Crystal  Symmetry  experiment  Functional  Result
Eu2Mg(BO3)2  C2/m  -  r2SCAN  VBM offset between the two spin channels 4.40 eV; absolute difference between majority- and minority-spin CBM energies 0.68 eV
Y2NiAuGa4  Amm2  -  r2SCAN  mean Bader effective charge QB of Y 1.65 e; mean Bader effective charge QB of Ni -0.77 e; mean Bader effective charge QB of Au -1.48 e; mean Bader effective charge QB of Ga -0.26 e
low-temperature orthorhombic La2NiO4  -  Néel temperature = 327 K (orthorhombic Bmab, oxygen excess near zero, sample dependent); La2NiO4 (phase not stated): Curie-Weiss temperature = -500 K (approximate, from high-temperature Curie-Weiss region above 200 K)  r2SCAN  antiferromagnetic-to-paramagnetic transition temperature 235 K; magnetic transition temperature from mean-field theory (MFT) 532 K; ΘCW -489 K
CuHgO5Pu  C2/c, monoclinic  -  r2SCAN shifted to the HSE06 gap  calculated onset energy in excess of the band gap Eg 0.04 eV; direct-transition absorption onset at α = 10 × 10⁴ cm⁻¹ 2.60 eV; coefficient of direct absorption for 589 nm light 0.00 per μm; ideal solar conversion efficiency of a 0.5 micron thick PV cell without phonon-assisted absorption 14.0 %
Cs3F6K2Tl  C2/m, monoclinic  -  r2SCAN  zz component of the K electric-field-gradient tensor in its principal axis system 1.45 ×10²¹ V/m²; EFG asymmetry (K) 0.03; unsigned quadrupole coupling constant (QCC) of K 2.11 MHz; highest NQR transition frequency for K 1.06 MHz; zz component of the Tl electric-field-gradient tensor in its principal axis system 5.30 ×10²¹ V/m²; EFG asymmetry (Tl) 0.18
Tl3V2Br9  P63/mmc  -  r2SCAN+U+rVV10  abs(m_spin) on V (SOC) 1.81 μ_B
LuO6SbSn  P312, trigonal  -  r2SCAN shifted to the HSE06 gap  direct-transition absorption onset at α = 1 × 10⁴ cm⁻¹ 4.88 eV; calculated onset energy in excess of the band gap Eg 0.14 eV; direct-transition absorption onset at α = 10 × 10⁴ cm⁻¹ 5.81 eV; coefficient of direct absorption for 589 nm light 0.00 per μm; ideal solar conversion efficiency of a 0.5 micron thick PV cell without phonon-assisted absorption 0.0 %
CrP2O7  P-1  -  r2SCAN+U  mean atomic volume 12 Å3/atom